DFT results

Q: What does TASK give for Na_Gd in hexagonal Gd₂O₃ (with 25% sodium)?
A: The net μ_spin per cell is 19 μ_B and the largest atomic spin magnetic moment is 6.753 μ_B.

Task: estimate the r2SCAN+rVV10 result for Cr_Sb (3-fold site) in Sb₄Te₃ [R3̄m, rhombohedral] (1 in every 16 substituted).
Answer: net μ_spin per cell 3 μ_B and largest atomic spin magnetic moment 3.700 μ_B

Task: estimate the r²SCAN result for Si substituting for Te in zinc-blende CdTe [F-43m] (12.5% Si) (remark: doubtful: the moment doesn't fit the electron count, so bands are partly filled on this k-mesh).
Answer: net μ_spin per cell 1.184 μ_B and largest atomic spin magnetic moment 0.217 μ_B

Task: estimate the r²SCAN result for Cu_Zr in reidite (ZrSiO₄) [I4₁/a, tetragonal] (1 in every 8 substituted).
Answer: net μ_spin per cell 3 μ_B and largest atomic spin magnetic moment 0.994 μ_B

Q: What does mTASK give for Si_O in AgNCO [Cmcm, orthorhombic] (1 in every 8 substituted)?
A: The net μ_spin per cell is 1.998 μ_B and the largest atomic spin magnetic moment is 0.372 μ_B.

Q: What does r²SCAN give for substitutional vanadium on the Mg site (6-fold site) in magnesium titanium oxide Mg₂TiO₄ [P4₁22, tetragonal] (1 in every 8 substituted)?
A: The net μ_spin per cell is 3 μ_B and the largest atomic spin magnetic moment is 2.013 μ_B.

Q: What does r²SCAN give for In substituting for Nb in ilmenite-type LiNbO3 [R-3] (1 in 8)?
A: The net μ_spin per cell is 2 μ_B and the largest atomic spin magnetic moment is 0.483 μ_B.

Task: estimate the r²SCAN result for Cr_Pt in lithium platinum hydride Li₂PtH₆ [Fm3̄m, cubic] (1 in every 8 substituted) (remark: doubtful: the moment doesn't fit the electron count, so bands are partly filled on this k-mesh).
Answer: net μ_spin per cell 2.994 μ_B and largest atomic spin magnetic moment 1.879 μ_B